| Crystal | Case | Functional | Remark | C_Q(¹¹⁵In) [MHz] |
|---|---|---|---|---|
| non-crystalline InGaZnO4 formed by cooling at 270 kelvin per picosecond | In atom (bonded to 5 O; 3.03 Å from the defect) at interstitial H (charge -1; as H on metal; nearest metals Ga at 1.7 Å, Zn at 1.8 Å, Zn at 2.6 Å, In at 3.0 Å and Ga at 3.1 Å) | LAK on r2SCAN geometries | such values missed their lab check, which had only other elements; a learned potential made the glass; usually not the lowest form at this charge; the sign means little, as η is near 1 | 216 |